Computed values

With HSE06, we obtain for tetragonal ZrTa2NbN4 (zirconium tantalum niobium nitride) in P4mm, No. 99 a density of states within about 0.4 eV of the Fermi level of 0.312 states/eV per atom.
With PBEsol, we obtain for Ti5Pd6Al in Immm a density of states within about 0.4 eV of the Fermi level of 1.033 states/eV per atom.
Calculations on N-site O in cubic Sr3MgN (strontium magnesium nitride) in Pm-3m, No. 221 (sublattice concentration 1/8) with HSE06 yield a density of states within about 0.4 eV of the Fermi level of 0.603 states/eV per atom.
With r2SCAN, we obtain for a neutral interstitial H atom in trigonal GeSi3C3Sn in P3m1, No. 156 (calculated in a cell of 48 atoms) (remark: doubtful: the cells may differ in a second way, such as a distortion that only some of them made, so their differences needn't come from the stated change) a density of states within about 0.4 eV of the Fermi level of 0.107 states/eV per atom.
With r2SCAN, we obtain for Ba-site Sc in tetragonal Ba2Nb5O9 (barium niobium oxide) in P4/mmm, No. 123 (sublattice concentration 1/4) a density of states within about 0.4 eV of the Fermi level of 0.206 states/eV per atom.
With r2SCAN, we obtain for monoclinic Ru4NiAl3Ge2 (ruthenium nickel aluminum germanide) in C2/m, No. 12 a density of states within about 0.4 eV of the Fermi level of 0.201 states/eV per atom and an energy of mixing from Ru4NiGe5 and Ru4NiAl5 in the C2/m structure of -76.07 meV/atom.
Calculations on orthorhombic YbNi2P2 (ytterbium nickel phosphide) in Fmmm, No. 69 with r2SCAN (remark: doubtful: the average over energy may be far from the value at the Fermi level itself, and can even change the other way) yield a density of states within about 0.4 eV of the Fermi level of 1.743 states/eV per atom.
With r²SCAN+SOC, we obtain for a neutral interstitial B atom in tetragonal Hf2ZrAgN (hafnium zirconium silver nitride) in P4/mmm, No. 123 (calculated in a cell of 30 atoms) a density of states within about 0.4 eV of the Fermi level of 0.446 states/eV per atom.
With OFR2, we obtain for neutral Pt on the Si site (next to 2 Pt and 1 Si) in monoclinic La3Pt2Si4 (lanthanum platinum silicide) in C2/m, No. 12 (calculated in a cell of 27 atoms) a density of states within about 0.4 eV of the Fermi level of 0.588 states/eV per atom.
Calculations on hexagonal CuS with r2SCAN yield a density of states within about 0.4 eV of the Fermi level of 0.325 states/eV per atom.
Calculations on monoclinic intermetallic Ti9In2Pd16 in Cm, No. 8 (near configuration) with HSE06 yield a density of states within about 0.4 eV of the Fermi level of 0.321 states/eV per atom.
Calculations on tetragonal intermetallic TaRuRhGa in I-4m2, No. 119 with HISS yield a density of states within about 0.4 eV of the Fermi level of 0.203 states/eV per atom.
With PBEsol+SOC, we obtain for CrMnFeNi5 in Immm (remark: doubtful) a density of states within about 0.4 eV of the Fermi level of 0.914 states/eV per atom, a largest spin moment on one atom of 2.876 μB, a largest orbital moment on one atom, in size of 0.052 μB and an energy of mixing from CrFe2Ni5 and CrMn2Ni5 in the I4/mmm structure of -6.140 meV/atom.
With r2SCAN, we obtain for hexagonal intermetallic SrPtGa in P63/mmc, No. 194 a density of states within about 0.4 eV of the Fermi level of 0.552 states/eV per atom.
With r2SCAN, we obtain for a neutral Co-site vacancy in tetragonal intermetallic CoNi2AgAl4 in P4/mmm, No. 123 (calculated in a cell of 32 atoms) a density of states within about 0.4 eV of the Fermi level of 0.341 states/eV per atom, a spin polarisation near the Fermi level of -8.81 % and a largest spin moment on one atom of 0.987 μB.
With M06-SX, we obtain for Ce substituting for Nb in beta-Nb2C in P-31m (1 in 18) a density of states within about 0.4 eV of the Fermi level of 0.328 states/eV per atom.